Computed values

## elementary step cyclo[C(CH2CH3)(SiH)CHCHCHCH]* → C5H4Et* + SiH* on the NiSi(111) surface terminated by both nickel and silicon
harmonic transition-state theory on r2SCAN+rVV10//rev-vdW-DF2 results
remark: the same calculation in rev-vdW-DF2 missed its lab check on barriers
log10(k_rev/s⁻¹) at 300 °C, per site at unit coverages: -2.4